Computed values

formula  symmetry  case  method  remark  result  observed
Mg12AuIn3  P4/mmm, tetragonal  Pb_In center (site 1 of 2), substituted fraction x = 1/6  HSE  -  ΔE_sub 0.02 eV  -
Cu3In  P6_3/mmc, hexagonal  (0001)-oriented surface, film thickness 4.3 Å  r²SCAN  -  average nearest-neighbor distance ⟨dNN⟩ 2.584 Å; z_max − z_min of the slab's atomic positions 2.788 Å; closest atom–atom distance 2.528 Å  -
MgZnGa4O8  R3m  neutral O vacancy (next to 4 Ga), 28-atom cell, from the pure elements  TM  doubtful: it includes the strain energy of another functional's geometry  E_form 5.13 eV  -
Y4As3Sb  Cmmm, orthorhombic  -  r²SCAN  -  cell length a 8.390 Å; b lattice parameter 11.85 Å; unit-cell parameter c 4.182 Å  -
CaRhBi2  P4/nmm, tetragonal  -  GGA-PBEsol  -  DOS near EF (about ±0.4 eV) 0.599 states/eV per atom  -
LaScPd2Ga2  -  (10-10) film, about 12 Å thick, with Al for the outermost Ga  HSE  -  work function 4.36 eV  -
aluminium antimonide  -  Se_Al center, substituted fraction x = 1/27  r²SCAN  -  calculated largest energy gap near the Fermi level 0.551 eV; calculated E_LUMO − E_HOMO 0.000 eV  undoped AlSb (F-43m): band gap = 1.58 eV (indirect)
Sc3InN4  Cmmm, orthorhombic  -  CAM-B3LYP  -  calculated largest energy gap near the Fermi level 4.628 eV; calculated E_LUMO − E_HOMO 4.628 eV  -
Mo2SeTe3  -  neutral V_Te center (site 2 of 3) in a sheet, 36-atom simulation cell  GGA-PBEsol  doubtful  work function 4.54 eV  -
ScTi2Ir9  P4/mmm, tetragonal  neutral Ti_Sc center, 48-atom supercell, referenced to the pure elements  r²SCAN+rVV10  -  E_form -0.53 eV  -
Hf3AlCN  P-3m1, trigonal  Si_C center, substituted fraction x = 1/8  r²SCAN  doubtful  ΔE_sub 3.89 eV  -
YCuSi  P-6m2, hexagonal  (11-20)-oriented surface, film thickness 8.1 Å  HSE  -  DOS near EF (about ±0.2 eV) 0.426 states/eV per atom  -
Ag2Cu4Al  R3m, rhombohedral  (11-20)-oriented surface, film thickness 5.5 Å  PET-OMat-S (machine-learned potential)  -  surface energy σ 1.10 J m⁻²  -
GaAl6P4As3  R3m, rhombohedral  neutral V_As center (site 1 of 3), 42-atom simulation cell  r²SCAN  -  average outward breathing displacement of the defect's nearest neighbours -0.269 Å; maximum atomic displacement in the host lattice 0.349 Å  -
LiNiH3  Pm-3m, cubic  -  GGA-PBEsol  -  DOS near EF (about ±0.4 eV) 0.154 states/eV per atom  -
Mg4Zr4ZnCd  Cmmm  -  GGA-PBEsol  -  DOS near EF (about ±0.4 eV) 0.811 states/eV per atom; highest Γ-point phonon frequency of the simulation cell 269.5 cm-1; ΔH_mix relative to Mg2Zr2Zn (I4/mmm) and Mg2Zr2Cd (I4/mmm) 13.71 meV atom⁻¹  -
La2CuAl6Si4  R-3m, rhombohedral  -  PET-OMAD-S (machine-learned potential)  -  bulk modulus K 76 GPa  -
SrV2O5  P2_1/m, monoclinic  Y_Sr center, substituted fraction x = 1/4  GGA-PBEsol  -  calculated largest energy gap near the Fermi level 0.316 eV; calculated E_LUMO − E_HOMO 0.000 eV  -
Mg2RhAu  Fm-3m, cubic  Cu_Rh center, substituted fraction x = 1/8  r²SCAN  -  cell length a 6.335 Å; ⟨d⟩ from the doped site to its 8 NNs 2.762 Å; volume change per atom 0.561 %  -
Nb2Ru  I4/mmm, tetragonal  (001)-oriented surface, film thickness 19.1 Å  GGA-PBEsol  -  surface energy σ 3.34 J m⁻²  -
Ir2Si  Pnma, orthorhombic  (100)-oriented surface, film thickness 13.1 Å  GGA-PBEsol  -  surface energy σ 2.71 J m⁻²  -
In4Al2P2Sb3As  Pm, monoclinic  -  HSE  -  calculated VBM–CBM gap 0.67 eV  -
Ti2Co3Si  P6_3/mmc, hexagonal  (10-10)-oriented surface, film thickness 4.1 Å  r²SCAN  -  average nearest-neighbor distance ⟨dNN⟩ 2.378 Å; z_max − z_min of the slab's atomic positions 2.997 Å; closest atom–atom distance 2.269 Å  -
Pb8Mg2Te5SSe4  Amm2  -  r²SCAN  doubtful: the cell and its end members may not have kept one structure  ΔH_mix relative to Pb4MgS3Se2 (I4mm) and Pb4MgTe3Se2 (I4mm) 19.08 meV atom⁻¹  -